Simulation summary

At the Boltzmann transport with scattering in proportion to the density of states (r2SCAN's bands fitted to HSE06's, with spin-orbit coupling) level, Ge3La5N (P6_3/mcm, no. 193) (temperature: 300, bands: hse06, doping: 20) shows a S (n-type, 10²⁰ cm⁻³, 300 K, τ ∝ 1/DOS) of -2 uV/K and a thermopower at p = 10²⁰ cm⁻³ and T = 300 K with a scattering rate proportional to the density of states of 57 uV/K.
At the Boltzmann transport with scattering in proportion to the density of states (r2SCAN's bands fitted to HSE06's, with spin-orbit coupling) level, CaSnBi2 (I-42d) (temperature: 300, bands: hse06, doping: 20) shows a S (n-type, 10²⁰ cm⁻³, 300 K, τ ∝ 1/DOS) of 21 uV/K and a thermopower at p = 10²⁰ cm⁻³ and T = 300 K with a scattering rate proportional to the density of states of 24 uV/K.
At the Boltzmann transport with scattering in proportion to the density of states (r2SCAN's bands fitted to HSE06's, with spin-orbit coupling) level, HfMoSe2Te2 (P-3m1, no. 164) (temperature: 300, bands: hse06, doping: 20) shows a S (n-type, 10²⁰ cm⁻³, 300 K, τ ∝ 1/DOS) of -107 uV/K and a thermopower at p = 10²⁰ cm⁻³ and T = 300 K with a scattering rate proportional to the density of states of 78 uV/K.
At the Boltzmann transport with scattering in proportion to the density of states (r2SCAN's bands fitted to HSE06's, with spin-orbit coupling) level, Ca2GeLaN (P4/mbm, no. 127) (temperature: 300, bands: hse06, doping: 20) shows a S (n-type, 10²⁰ cm⁻³, 300 K, τ ∝ 1/DOS) of -12 uV/K and a thermopower at p = 10²⁰ cm⁻³ and T = 300 K with a scattering rate proportional to the density of states of 28 uV/K.
At the Boltzmann transport with scattering in proportion to the density of states (r2SCAN's bands fitted to HSE06's, with spin-orbit coupling) level, As2Ca2GeLa3N (Cmcm, no. 63) (temperature: 300, bands: hse06, doping: 20) shows a S (n-type, 10²⁰ cm⁻³, 300 K, τ ∝ 1/DOS) of -22 uV/K and a thermopower at p = 10²⁰ cm⁻³ and T = 300 K with a scattering rate proportional to the density of states of 15 uV/K.